Compound & Symmetry & System & Theory & Remark & Result \\
\hline
AlGa2P3O12 & C2 & - & DFT (PBE) & - & ρ 3.055 g/cm³; average nearest-neighbor distance ⟨d$_{NN}$⟩ 1.588 Å; unit-cell parameter a 8.717 Å; length of lattice vector b 5.023 Å; lattice constant c 11.21 Å; lattice angle β of the conventional cell 90.65 deg \\
chalcopyrite MgSiN$_2$ & - & neutral vacant N site, supercell of 32 atoms & DFT (PBEsol) & - & total magnetic moment per cell 0.969 μ_B; highest spin moment of any atom 0.057 μ_B \\
VGe3 & Pm-3n & neutral H interstitial, 32-atom cell, Ge-rich & DFT (LDA) & doubtful: it includes the strain energy of another functional's geometry & E$_f$ 0.35 eV \\
Fe2CoPd & P4/mmm & - & DFT (PBE) & - & average DOS within approximately ±0.2 eV of the Fermi level 0.720 states/eV per atom; Fermi-surface average of v$_F$ 3.372 10⁵ m/s; spin polarization around the Fermi energy -60.02 %; Hill shear modulus 72.06 GPa; VRH Young's modulus 189.9 GPa; C11 273.3 GPa \\